Simulation summary

Task: estimate the PBEsol+D3(BJ) result for a neutral Al vacancy (site 1 of 2) in In2AlN3 (R3) (24-atom cell).
Answer: calculated gap between filled and empty levels 0.028 eV

Task: estimate the r2SCAN+rVV10 result for Ge3Sb2Se2Te4 (Cm).
Answer: calculated gap between filled and empty levels 0.124 eV

Task: estimate the r2SCAN0 result for Cl incorporated on the O sublattice (site 3 of 3) in Y2V2O7 (C2/m) (1 in 21).
Answer: calculated gap between filled and empty levels 2.188 eV, net spin moment of the cell 7 μB and largest spin moment on one atom 1.456 μB

Task: estimate the r2SCAN result for Bi incorporated on the Te sublattice (next to 1 Be and 3 Hg) in BeHg3Te4 (Amm2) (1 in 16).
Answer: calculated gap between filled and empty levels 0.000 eV

Task: estimate the MGGAC result for Pb2Sn2S3Se (P4mm).
Answer: calculated gap between filled and empty levels 0.156 eV

Task: estimate the r2SCAN result for W incorporated on the Cu sublattice in stannite-type Cu2CdSnSe4 (1 in 8).
Answer: calculated gap between filled and empty levels 0.000 eV

Q: What does PBEsol give for Hf incorporated on the Sr sublattice in BaSr2O (Fd-3m) (1 in 16)?
A: The calculated gap between filled and empty levels is 0.000 eV.

Q: What does r2SCAN+rVV10 give for vanadium incorporated on the Ge sublattice in GeSb2Te4 (R3m) (1 in 4)?
A: The calculated gap between filled and empty levels is 0.028 eV.

Task: estimate the DD-r2SCANH result for Bi incorporated on the Si sublattice in Sr-hardystonite (Sr2ZnSi2O7) (1 in 8).
Answer: calculated gap between filled and empty levels 4.170 eV, net spin moment of the cell 1 μB and largest spin moment on one atom 0.439 μB

Task: estimate the r2SCAN+rVV10 result for Mn incorporated on the Al sublattice (next to 1 C and 3 N) in Al6C3N2 (R-3m) (1 in 24).
Answer: calculated gap between filled and empty levels 0.000 eV

Task: estimate the PBE0-1/3 result for F incorporated on the Cl sublattice in Zr2Br3Cl3 (P-62m) (1 in 9).
Answer: calculated gap between filled and empty levels 2.387 eV

Q: What does LDA give for Pb6SnS7 (Immm) (remark: doubtful: the k-points may have missed a band edge, or a crossing of bands)?
A: The calculated gap between filled and empty levels is 0.117 eV.